compound	symmetry	system	theory	remark	result
rhombohedral GaInZnO4	R3m	Sb atom occupying a Ga lattice site (SbGa), ordered cell, neutral defect density 1e20 cm⁻³	r2SCAN + T-matrix and Boltzmann transport	this method missed its lab check; the real, disordered material conducts heat much less well; rough, as an atom is too loosely held to be harmonic	c-axis lattice thermal conductivity κ_L at 300 K 10.5 W/m·K
GaN	-	Au atom occupying a Ga lattice site (AuGa), q = -2, defect density 1×10²⁰ cm⁻³, without phonon-carrier scattering, orientational average	r2SCAN + T-matrix and Boltzmann transport	this method missed its lab check on dopants that give free carriers	κ_L (300 K, defect mass perturbation only) 109 W/m·K
4H-SiC	-	Zn interstitial (Zn_i), 4H polytype, neutral charge state, defect concentration 1 × 10²⁰ cm⁻³	r2SCAN + T-matrix and Boltzmann transport	this method missed its lab check	κ_L (⊥ c, 300 K) 160 W/m·K; c-axis lattice thermal conductivity κ_L at 300 K 140 W/m·K
m-HfO2	-	Ni atom occupying a Hf lattice site (NiHf), orientation-averaged, defect charge -2, spin moment 2 μ_B, concentration 1·10²⁰ cm⁻³, neglecting scattering by free electrons and holes	PBEsol (partly with r2SCAN force constants) + T-matrix and Boltzmann transport	the same calculation in r2SCAN missed its lab check on dopants that give free carriers; the defect's scattering is probably a little low; leaves out scattering by the defect's spin or reorientation; the host's anharmonic force constants fit less well than usual	lattice thermal conductivity (T = 300 K, boundary mean free path Λ_b = 20 nm) 4.66 W/m·K; lattice thermal conductivity (T = 300 K, boundary mean free path Λ_b = 100 nm) 6.92 W/m·K; lattice thermal conductivity (T = 300 K, boundary mean free path Λ_b = 1000 nm) 9.49 W/m·K
monoclinic Ga2O3	-	Al interstitial (Al_i), q = +3, without scattering by free carriers, defect density 1e20 cm^-3, b < c < a setting	r2SCAN + T-matrix and Boltzmann transport	this method missed its lab check on dopants that give free carriers; the defect's scattering is probably a little low	lattice thermal conductivity κ_lat in the [100] direction at 300 K 10.1 W/m·K; lattice contribution to the thermal conductivity along [010] at 300 K 14.5 W/m·K; κ_ph (⊥ ab, T = 300 K) 12.9 W/m·K
ZnSe	-	Ge atom occupying a Zn lattice site (GeZn), charge state +2, free-carrier scattering neglected	r2SCAN + T-matrix and Boltzmann transport	this method missed its lab check on dopants that give free carriers; the defect's scattering is probably a little low; the change in the bonds probably reaches beyond the atoms calculated	300 K lattice thermal conductivity at a defect density of 1E17 cm-3 18.2 W/m·K; lattice thermal conductivity at 300 K for a defect concentration of 1 × 10¹⁸ cm⁻³ 18.1 W/m·K; κ_lat(300 K) at a defect concentration of 1×10¹⁹ cm⁻³ 17.7 W/m·K; k_ph (300 K, defect conc. 1e20 cm⁻³) 14.6 W/m·K; phononic thermal conductivity at 300 K with 1 × 10²¹ defects per cubic centimetre 8.40 W/m·K